DFT results

We ran TM on the (110) face of Pb₂CdSeTe₂ in C2/m (8.3 Å slab) and found that its E_vac − E_VBM is 4.79 eV.

We ran PBEsol on substitutional phosphorus on the tellurium site (P_Te) in AgHg₂GaTe₄ in I-42m (1/16 substitution) and found that its substitution energy E_sub is 0.78 eV.

When MgZn₃STe₃ in Amm2 is calculated with r²SCAN, the theoretical energy band gap is 0.97 eV.

We ran HSE06 on the (110) surface of Sc3Ru2Al in P4/mmm (6.9 Å film) and found that its theoretical energy band gap is 0.00 eV.

We ran LDA on the (110) face of SrBiO₂Br in P2₁/m (10.8 Å slab) and found that its electron affinity is 3.12 eV.

We ran PBEsol on substitutional chlorine on the oxygen site (Cl_O) in Nb₂O₂F₃ in C2/c (1/8 substitution) and found that its near-Fermi-level density of states (DOS, window half-width ≈ 0.4 eV) is 0.356 states/eV per atom.

When neutral interstitial carbon (Cᵢ) in TaMo₃Ge₄Si₄ in Pm (supercell of 24 atoms) is calculated with LDA, the near-Fermi-level density of states (DOS, window half-width ≈ 0.4 eV) is 0.185 states/eV per atom.

When substitutional potassium on the strontium site (K_Sr) (3-fold site) in Sr₂Ag in C2/m (1/24 substitution) is calculated with vdW-DF, the near-Fermi-level density of states (DOS, window half-width ≈ 0.4 eV) is 0.697 states/eV per atom.

We ran HSE12s+SOC on the (110) face of Pt₃CuAl₂ in P4/mmm (4.0 Å slab) (remark: doubtful) and found that its near-Fermi-level density of states (DOS, window half-width ≈ 0.2 eV) is 0.285 states/eV per atom.

When Sc₅IrPt₄ in P4/mmm is calculated with vdW-DF-cx, the near-Fermi-level density of states (DOS, window half-width ≈ 0.2 eV) is 0.565 states/eV per atom.

We ran r²SCAN on the (10-10) face of Mg₃La₃PdAu₂ in P-62m (20.1 Å slab) and found that its ⟨d_NN⟩ is 2.938 Å, its slab thickness between the outermost nuclei is 18.83 Å and its minimum atomic pair distance r_min is 2.725 Å.

When neutral interstitial hydrogen (Hᵢ) in Ga₆PAs₂Sb₃ in P3m1 (supercell of 36 atoms) is calculated with PBEsol (remark: doubtful), the net spin magnetisation per cell is 0.377 μB and the maximum spin magnetic moment on a single atom is 0.018 μB.

When substitutional platinum on the nickel site (Pt_Ni) in HfZrNi₂Ge₄ in P4mm (1/8 substitution) is calculated with PET-OMat-S (machine-learned potential), the substitution energy E_sub is -0.05 eV.

When a neutral tellurium vacancy defect (Vac_Te) in Pb₂Sn₂Se₃Te in Pmmm (32-atom supercell, elemental reference states) is calculated with r²SCAN+SOC (remark: doubtful: it includes the strain energy of another functional's geometry), the defect formation energy is 1.99 eV.

When the (001) face of ScNbB₃ in Cmcm (9.3 Å slab) is calculated with r²SCAN+D3(BJ) (remark: doubtful: it includes the strain energy of another functional's geometry), the surface energy is 3.72 J/m^2.

When the (10-10) surface of V2Ru in P-3m1 (10.9 Å film) is calculated with r²SCAN+D3(BJ)-ATM+SOC, the surface energy is 3.52 J/m^2.

When the (001) face of ZrCoSi in Pnma (10.6 Å slab) is calculated with PBEsol, the theoretical energy band gap is 0.00 eV.

We ran vdW-DF2 on the (001) face of rhenium ditelluride (ReTe₂) in Pa-3 (9.8 Å slab) (remark: doubtful: it includes the strain energy of another functional's geometry) and found that its surface energy is 0.64 J/m^2.

We ran MACE-MPA-0 (machine-learned potential) on Pb₆S₂Te₃Se in Cm and found that its transverse sound velocity v_t of the polycrystalline aggregate is 1.590 km s⁻¹ and its Θ_D (elastic) is 166.2 K.

When the (010) surface of Sr3Cu2O5 in Immm (3.9 Å film) is calculated with PBEsol, the E_vac − E_VBM is 3.68 eV.

When an ultrathin sheet of Tl₂O₂ClBr in Pmm2 (1L nanosheet) is calculated with rVV10, the cleaving energy is 0.28 J/m^2.

We ran HSE06 on a neutral magnesium vacancy defect (Vac_Mg) in Mg₃RuRh₂Sn₃ in P-62m (27-atom supercell, elemental reference states) (remark: doubtful: it includes the strain energy of another functional's geometry) and found that its defect formation energy is 2.05 eV.

We ran BEEF-vdW on substitutional silicon on the aluminum site (Si_Al) (next to 6 Al, 2 Cu, 2 Ti and 2 W) in Ti₂WCuAl₈ in Amm2 (1/24 substitution) (remark: doubtful: it includes the strain energy of another functional's geometry) and found that its substitution energy E_sub is 0.28 eV.

When a neutral bromine vacancy defect (Vac_Br) in CuGaBr₄ in I-4 (supercell of 30 atoms) is calculated with r²SCAN, the theoretical largest eigenvalue gap in the neighborhood of the Fermi level is 0.954 eV and the theoretical energy gap between occupied and unoccupied states is 0.954 eV.